DFT results

Calculations on a single copper adatom on Mo(110) whose surface layer is a quarter Zn with transition-state theory on PBEsol with r2SCAN+rVV10's prefactor (remark: not checked against measurements; the added element's arrangement is assumed) yield a rate per path of hopping in the easiest direction (25 °C) of 120000 s⁻¹, a rate per path of hopping in the easiest direction (100 °C) of 3.4e+06 s⁻¹, a rate per path of hopping in the easiest direction (250 °C) of 1.5e+08 s⁻¹ and a rate per path of hopping in the easiest direction (400 °C) of 1.3e+09 s⁻¹. With transition-state theory on PBEsol with r2SCAN+rVV10's prefactor, we obtain for a single Au adatom on Au(111) under 1.5% biaxial compressive strain (remark: not checked against measurements; only a scale, as the barrier is under 3 kT) a rate per path of hopping in the easiest direction (250 °C) of 9.7e+10 s⁻¹ and a rate per path of hopping in the easiest direction (400 °C) of 1.7e+11 s⁻¹.